DFT results

Mn/Cu(110) (single adatom, 1.5% biaxial tensile strain)
functional: transition-state theory on RPBE with r2SCAN+rVV10's prefactor
remark: not checked against measurements; only a scale, as the barrier is under 3 kT
single-path hopping rate in the most favourable direction at 250 °C: 1e+11 s⁻¹
single-path hopping rate in the most favourable direction at 400 °C: 2e+11 s⁻¹

isolated Hf atom on a single WSe2 layer
functional: transition-state theory on r2SCAN+rVV10
remark: this method missed its lab check on barriers; the adatom is metastable, as it's lower once it enters or rearranges the surface
single-path hopping rate in the most favourable direction at 25 °C: 300 s⁻¹
single-path hopping rate in the most favourable direction at 100 °C: 35000 s⁻¹
single-path hopping rate in the most favourable direction at 250 °C: 8e+06 s⁻¹
single-path hopping rate in the most favourable direction at 400 °C: 1.6e+08 s⁻¹